{"compound": "ZrSnO4", "space_group": "Pnc2", "method": "r2SCAN", "me* [m_e]": 0.58}
{"compound": "Li6O2ClBr", "space_group": "P4/mmm", "system": "+2.4% uniaxial strain along [001]", "method": "PBE", "computed band gap [eV]": 4.46}
{"compound": "cubic double perovskite Ba2BiSbO6", "method": "HSE06@PBE", "computed band gap [eV]": 2.62}
{"compound": "CsAg4Se3", "space_group": "P4/mmm", "method": "PET-OMAD-S (machine-learned potential)", "C44 [GPa]": 13.57, "Poisson's ratio νH in the Hill approximation": 0.368, "vL (polycrystal) [km/s]": 2.633, "polycrystalline shear wave velocity [km/s]": 1.204, "Debye temperature derived from elastic moduli [K]": 139.4}